DFT results

Q: What does PET-OMat-S (machine-learned potential) give for MoPtNi₂ (#139)?
A: The elastic constant C44 is 136.5 GPa, the Poisson's ratio (Hill average) is 0.333, the longitudinal speed of sound in a polycrystal is 5.245 km/s, the transverse speed of sound in a polycrystal is 2.625 km/s and the elastic Debye temperature is 371.5 K.

Task: estimate the MACE-MPA-0 (machine-learned potential) result for Ag₂ZnGa₂ (#164).
Answer: elastic constant C44 6.36 GPa, Poisson's ratio (Hill average) 0.406, longitudinal speed of sound in a polycrystal 3.272 km/s, transverse speed of sound in a polycrystal 1.299 km/s and elastic Debye temperature 164.8 K

Task: estimate the PBEsol result for Hg₂SnSiAs₄ (#82).
Answer: elastic constant C44 36.35 GPa, Poisson's ratio (Hill average) 0.307, longitudinal speed of sound in a polycrystal 3.764 km/s, transverse speed of sound in a polycrystal 1.986 km/s and elastic Debye temperature 223.4 K

Q: What does PET-OMat-S (machine-learned potential) give for RbIrSe₂ (#164)?
A: The elastic constant C44 is 23.55 GPa, the Poisson's ratio (Hill average) is 0.260, the longitudinal speed of sound in a polycrystal is 3.631 km/s, the transverse speed of sound in a polycrystal is 2.067 km/s and the elastic Debye temperature is 233.7 K.

Task: estimate the MACE-MPA-0 (machine-learned potential) result for LaRh2Cu4 (I4/mmm).
Answer: elastic constant C44 18.73 GPa, Poisson's ratio (Hill average) 0.373, longitudinal speed of sound in a polycrystal 4.192 km/s, transverse speed of sound in a polycrystal 1.889 km/s and elastic Debye temperature 253.2 K

Q: What does PET-MAD-S 1.6 (machine-learned potential) give for Hf₃TaRh₂ (#123)?
A: The elastic constant C44 is 63.30 GPa and the Poisson's ratio (Hill average) is 0.370.

Task: estimate the MACE-MPA-0 (machine-learned potential) result for TiVC (P4/nmm).
Answer: elastic constant C44 130.2 GPa, Poisson's ratio (Hill average) 0.254, longitudinal speed of sound in a polycrystal 8.939 km/s, transverse speed of sound in a polycrystal 5.130 km/s and elastic Debye temperature 750.6 K

Task: estimate the SevenNet-0 (machine-learned potential) result for BaCuSn (#187).
Answer: elastic constant C44 14.35 GPa, Poisson's ratio (Hill average) 0.342, longitudinal speed of sound in a polycrystal 3.149 km/s, transverse speed of sound in a polycrystal 1.545 km/s and elastic Debye temperature 164.7 K

Task: estimate the PET-OMat-S (machine-learned potential) result for Ti₂V₃Mn (#166).
Answer: elastic constant C44 45.93 GPa, Poisson's ratio (Hill average) 0.367, longitudinal speed of sound in a polycrystal 6.098 km/s, transverse speed of sound in a polycrystal 2.799 km/s and elastic Debye temperature 386.5 K

Q: What does PBEsol give for BaTiNiAs₂ (#119)?
A: The elastic constant C44 is 36.98 GPa, the Poisson's ratio (Hill average) is 0.289, the longitudinal speed of sound in a polycrystal is 4.314 km/s, the transverse speed of sound in a polycrystal is 2.349 km/s and the elastic Debye temperature is 283.2 K.

Q: What does PBEsol give for MgLaScCd (#216)?
A: The elastic constant C44 is 39.29 GPa, the Poisson's ratio (Hill average) is 0.315, the longitudinal speed of sound in a polycrystal is 3.924 km/s, the transverse speed of sound in a polycrystal is 2.039 km/s and the elastic Debye temperature is 230.5 K.

Q: What does PET-OMAD-S (machine-learned potential) give for RuCuAl₄ (#156)?
A: The elastic constant C44 is 38.08 GPa, the Poisson's ratio (Hill average) is 0.325, the longitudinal speed of sound in a polycrystal is 5.630 km/s, the transverse speed of sound in a polycrystal is 2.869 km/s and the elastic Debye temperature is 392.2 K.